Computed values

| Crystal | System | Method | Remark | Mean height above the valence-band top of the Ta d level resonant with the conduction band [eV] | Minimum energy E<sub>min</sub> of the Ta d-derived band in the CB (vs. VBM) [eV] | Upper limit of the conduction-band Ta d level above the valence band maximum (VBM) [eV] | Electron occupancy of the resonant Ta d level in the CB [%] | Ta character of the Ta d level in the conduction band [%] |
|---|---|---|---|---|---|---|---|---|
| R3m-structured InGaZnO<sub>4</sub> with 7.7×10²⁰ Ta atoms per cubic centimeter in place of 6.25% of its Zn atoms | gallium and zinc occupying different crystal layers, neutral dopant superlattice, r2SCAN cell parameters of the undoped host, site symmetry m (C<sub>s</sub>), SOC excluded | r²SCAN | not checked against measurements | 4.07 | 3.99 | 4.17 | 0.0 | 56 |